1. Al2CuAg2 (Imm2), neutral copper on the silver site (next to 6 Ag, 2 Al and 4 Cu), supercell size: 35 atoms: DFT (r2SCAN) N(E) within ~0.4 eV of EF 0.295 states/eV per atom
2. iron monostannide (Cmmm): DFT (PBEsol) N(E) within ~0.4 eV of EF 0.922 states/eV per atom, spin polarization near EF -36.63 %, maximum site-projected spin moment 1.806 μ_B [expt.: FeSn (P6/mmm): ordered moment = 1.55 μB (for Fe, 4.2 K)]
3. Mg3Pt12Ag (P4/mmm), neutral Mg-on-Pt antisite (site 3 of 5), 32-atom cell: OFR2 N(E) within ~0.4 eV of EF 0.738 states/eV per atom
4. VNb3Ta2C3 (P3m1), neutral vanadium vacancy defect, supercell size: 36 atoms: r²SCAN+SOC N(E) within ~0.4 eV of EF 0.426 states/eV per atom
5. Sn2CaBa3Sb4 (C2): hybrid DFT (HSE06) N(E) within ~0.4 eV of EF 0.313 states/eV per atom
6. InZnScY (P42/mmc): PBEsol+SOC N(E) within ~0.4 eV of EF 0.736 states/eV per atom
7. Ta2Mn3Si (P63/mmc): HISS N(E) within ~0.4 eV of EF 0.367 states/eV per atom, spin polarization near EF -16.30 %, maximum site-projected spin moment 2.839 μ_B
8. Sn2SiGe2 (P1), neutral silicon vacancy defect (next to 3 Ge and 1 Sn), supercell size: 30 atoms: DFT (PBEsol) N(E) within ~0.4 eV of EF 0.212 states/eV per atom
9. InPd3La2Si4 (P-4m2): DFT (r2SCAN) N(E) within ~0.4 eV of EF 0.329 states/eV per atom
10. PdSr3 (Cmcm), hafnium replacing strontium (14-fold site), 1 in every 18 substituted: r²SCAN+SOC N(E) within ~0.4 eV of EF 0.827 states/eV per atom
11. Sn2AsTe (R3m), aluminum replacing arsenic, 1 in every 7 substituted: hybrid DFT (HSE06) N(E) within ~0.4 eV of EF 0.349 states/eV per atom
12. AlInTiHf (P4mm): HSE12 N(E) within ~0.4 eV of EF 0.475 states/eV per atom
13. Ag3PdHf2 (P4mm), neutral silver vacancy defect (next to 4 Ag, 5 Hf and 1 Pd), supercell size: 24 atoms: hybrid DFT (HSE06) N(E) within ~0.4 eV of EF 0.346 states/eV per atom
14. hafnium(III) nitride (P63/mmc), selenium replacing nitrogen, 1 in every 24 substituted: hybrid DFT (HSE06) N(E) within ~0.4 eV of EF 0.210 states/eV per atom
15. Al3Ag2Ca2 (C2/m), cadmium replacing silver, 1 in every 12 substituted: vdW-DF-cx N(E) within ~0.4 eV of EF 0.484 states/eV per atom
16. W2Nb2STe7 (P3m1): HISS N(E) within ~0.4 eV of EF 0.352 states/eV per atom
17. NbZr3C4 (Cmmm), boron replacing carbon (next to 2 Nb and 4 Zr), 6.25% B-doped: DFT (r2SCAN) N(E) within ~0.4 eV of EF 0.214 states/eV per atom
18. SrLa2P (Cm): DFT (r2SCAN) N(E) within ~0.4 eV of EF 1.237 states/eV per atom
19. α-VSr2O4, yttrium replacing strontium, 1 in every 10 substituted: DFT (PBEsol) N(E) within ~0.4 eV of EF 0.273 states/eV per atom, spin polarization near EF 70.78 %, M_tot per cell 5.267 μ_B, maximum site-projected spin moment 0.919 μ_B
20. WZr2Ge2 (P4/mbm), niobium replacing zirconium, 1 in every 12 substituted: DFT (r2SCAN) N(E) within ~0.4 eV of EF 0.348 states/eV per atom
21. BiPd6Mn (P4/mmm), neutral palladium vacancy defect (next to 4 Bi and 8 Pd), supercell size: 32 atoms: DFT (r2SCAN) N(E) within ~0.4 eV of EF 0.586 states/eV per atom, spin polarization near EF -0.95 %, M_tot per cell 19.24 μ_B, maximum site-projected spin moment 4.331 μ_B
22. WTiN (I41md): OFR2 N(E) within ~0.4 eV of EF 0.553 states/eV per atom
23. Ga2NiPd3La2 (P3m1): r²SCAN+rVV10+SOC N(E) within ~0.4 eV of EF 0.572 states/eV per atom
24. Ir7Ti4Ge6 (Im-3m), neutral germanium on the iridium site (6-fold site), supercell size: 34 atoms: hybrid DFT (HSE06) N(E) within ~0.4 eV of EF 0.450 states/eV per atom
25. Ta4NbMoC3 (P3m1), neutral Mo vacancy, 36-atom cell: hybrid DFT (HSE06) N(E) within ~0.4 eV of EF 0.261 states/eV per atom
26. TaNb14Sn (P4/mmm), neutral Nb vacancy (site 4 of 5), 32-atom cell: TM N(E) within ~0.4 eV of EF 1.094 states/eV per atom
27. ZrHfCTe (P63mc), neutral tellurium on the hafnium site, supercell size: 32 atoms: DFT (PBEsol) N(E) within ~0.4 eV of EF 0.273 states/eV per atom
28. Al3FeSi2 (I4cm), cobalt replacing iron, 1 in every 4 substituted: hybrid DFT (HSE06) N(E) within ~0.4 eV of EF 0.178 states/eV per atom
29. Ni4Sc3Ge4 (Immm), silicon replacing germanium (9-fold site), 1 in every 12 substituted: DFT-LDA N(E) within ~0.4 eV of EF 0.577 states/eV per atom
30. Ti2ZrHfAs2 (Cmcm): DFT-LDA N(E) within ~0.4 eV of EF 0.601 states/eV per atom
31. RhFe4Cr (F-43m): DFT (PBEsol) (remark: doubtful) N(E) within ~0.4 eV of EF 0.968 states/eV per atom, spin polarization near EF 10.72 %, maximum site-projected spin moment 2.175 μ_B
32. Ni5AuTe8 (I-4m2), neutral nickel vacancy defect (6-fold site), supercell size: 28 atoms: DFT (r2SCAN) N(E) within ~0.4 eV of EF 0.611 states/eV per atom